Computed values

clean cubic TaN(100) in a distorted geometry, surface Ta atom (bonded to 5 N, and to O of the adsorbate; 0.5 Å below the adsorbate-free surface's top heavy atom) beside reacted SOCl2 (split into OS (on Ta) and 2 × Cl (on Ta)), 0.65 nm⁻² coverage
functional: r2SCAN+rVV10
remark: the thin slab distorts; the surface is metastable, as it has a lower form; other products may be lower
length of the shortest tantalum–nitrogen bond: 2.18 Å
d_max(Ta–N): 2.34 Å
length of the Ta-O bond to the adsorbed species: 1.95 Å